Computed values

Crystal & Case & Method & Polar angle θ of the displacement relative to c (defect B) [degrees] \\
\hline
gallium mononitride & nitrogen-boron pair ($\mathrm{N_{i}}$–$\mathrm{B_{Ga}}$), charge +3, Cs symmetry, local vibrational mode: the 4th highest of 13 & r2SCAN & 58 \\